transition-state theory on HSE06-D3(BJ)//r2SCAN+rVV10 predicts that the reaction O-H* + HfCl4 → O-HfCl3* + HCl at a full inhibitor layer of (dimethylamino)trimethylsilane (bound by SiMe3(NMe2) + H* → SiC3H9* + C2H7N; 2.0 per nm²), less one molecule per cell, on β-phase Si3N4(0001) covered by 6.0 OH and 6.0 NH per nm² (surface cell area 1.50 nm², p = 10 Pa) (remark: not checked against measurements; from a constrained structure, not a true saddle; the slab has a lower form; with estimated vibrations) has a lg(r_net / s⁻¹) per site, competing pathways excluded, T = 150 °C of -5.8, a lg(r_net / s⁻¹) per site, competing pathways excluded, T = 250 °C of -2.2 and a lg(r_net / s⁻¹) per site, competing pathways excluded, T = 350 °C of 0.3. transition-state theory on rev-vdW-DF2//r2SCAN+rVV10 gives the reaction Co(CO)3(NO) → Co(CO)2(NO)* + CO on SiOCH, modeled as methylated amorphous SiO2 with 2.8 Si-CH3 and 1.4 OH per nm² (surface cell area 1.45 nm², p = 10 Pa) (remark: this method missed its lab check on sticking probabilities; one patch of a glass that a learned potential made; the slab may have a lower form) a lg(r_net / s⁻¹) per site, competing pathways excluded, T = 150 °C of -12.5, a lg(r_net / s⁻¹) per site, competing pathways excluded, T = 250 °C of -10.0, a lg(r_net / s⁻¹) per site, competing pathways excluded, T = 350 °C of -8.3 and a lg(r_net / s⁻¹) per site, competing pathways excluded, T = 450 °C of -7.0.